Calculated properties

formula	case	theory	remark	initial-state O 1s binding-energy shift (relative to its element's mean in the defect-free film) [eV]	initial-state O 1s binding-energy shift (relative to the same atom without the defect) [eV]
low-density amorphous InGaZnO$_4$ (5.53 g/cm³)	O atom (bonded to 2 In and 2 Zn; 3.21 Å from the defect) at an O vacancy (charge 0; the missing O was bonded to 1 In, 1 Ga and 1 Zn; nearest metals Ga at 1.6 Å, In at 1.8 Å, Zn at 1.9 Å, Zn at 3.1 Å and Zn at 3.1 Å)	DFT-r2SCAN	not checked against measurements; a learned potential made the glass; includes a lasting rearrangement of the glass; with the core hole its sign may differ	-0.05	-0.24